r2SCAN meta-GGA gives monoclinic KHBr4 (space group Cm, monoclinic) a magnetic moment of 0.00 Bohr magnetons per atom.

r2SCAN meta-GGA gives cubic Tc4H3 (space group Fd-3m, cubic) a decomposition energy (negative if stable) of 157 meV/atom and a D(EF) of 0.65 per eV per atom.